Simulation summary

Crystal & Case & Theory & Remark & Result \\
\hline
hydroxylated (101) surface of α-cristobalite SiO$_2$, 4.9 OH nm⁻², all single silanols & reaction O-Si(SiCl3)Cl2* + H2O + H2O → O-Si(SiCl3)Cl(OH)* + HCl + H2O (co-reactant's ligand exchange; following O-H* + Si2Cl6 → O-Si(SiCl3)Cl2* + HCl; the grafted Si is bonded to one O of the surface; SiCl3 = trichlorosilyl), 1.63 nm² surface cell & rev-vdW-DF2//r2SCAN+rVV10 & r2SCAN+rVV10 missed its lab check on barriers & activation energy from the adsorbed state 0.64 eV; transition-state energy relative to the separated reactants -0.48 eV; reverse barrier from the adsorbed products 0.20 eV; overall reaction barrier, maximum energy rise from any state to a subsequent state, including product desorption 1.19 eV \\
otherwise Br-covered Si(001)-2×1 & reaction GeH4(g) → GeH3* + H* (dissociative adsorption) at the two atoms of one dimer (bare Si and bare Si), 2.36 nm² cell & RPBE//r2SCAN+rVV10 & r2SCAN+rVV10 missed its lab check on barriers & activation energy from the adsorbed state 0.24 eV; transition-state energy relative to the separated reactants 0.25 eV; reverse activation energy 1.89 eV \\